Simulation summary

* ordered Hf0.5Zr0.5O2 [Pc, monoclinic], tungsten-for-hafnium substitution neighboring an interstitial hydrogen atom, polar orthorhombic phase, Hf and Zr in alternate (001) planes, charge -1, C1 symmetry: HSE06 at r2SCAN's lattice bond length H-W (at the defect) 1.706 Å